First-principles data

| Compound | Space group | System | Functional | Remark | Result |
|---|---|---|---|---|---|
| TiVO4 | Cmmm, #65 | +2.4% biaxial strain in the (100) plane | DFT (PBEsol) | - | magnetic moment per atom 0.17 μB per atom |
| Mg2HgSeTe2 | I-4m2, #119 | - | PBEsol+D3 | - | C13 39.16 GPa; C33 42.08 GPa; C44 14.69 GPa; VRH Poisson's ratio 0.386; v_L (polycrystal) 3.303 km s⁻¹; aggregate shear-wave velocity V_S 1.421 km s⁻¹ |
| ordered Ge0.5Si0.5Sb | R3m, #160 | - | rev-vdW-DF2 | - | density 4.392 g/cm^3; avg. NN distance r_NN 2.632 Å; lattice parameter along the a axis 4.071 Å; c 27.21 Å; ⟨d_NN⟩ (Ge site, 3-fold coordination) 2.702 Å |
| HfTi2VO8 | P-4m2, #115 | - | PET-OMat-S (machine-learned potential) | - | cell volume per atom 12.3 Å^3/atom |
| NaAuCl2 | Amm2, #38 | - | DFT (PBEsol) | - | lattice parameter along the a axis 3.849 Å; b 3.624 Å; c 12.32 Å; density 5.619 g/cm^3; avg. NN distance r_NN 2.646 Å |
| GeTaCSn | Pmm2, #25 | at 15 GPa | DFT (PBE) | - | cell volume per atom 17.5 Å^3/atom |
| LiCaAlSb2 | Pmmm, #47 | - | LAK | doubtful | near-Fermi-level density of states (DOS, window half-width ≈ 0.2 eV) 0.388 states/eV per atom |
| SnPt2Se6 | P-3m1 | - | PBE+D3(BJ) | - | lattice parameter along the a axis 3.796 Å; c 15.60 Å; density 8.382 g/cm^3; avg. NN distance r_NN 2.594 Å; minimum first-shell distance around Pt 2.527 Å; longest Pt–neighbour distance in the first coordination sphere 2.535 Å |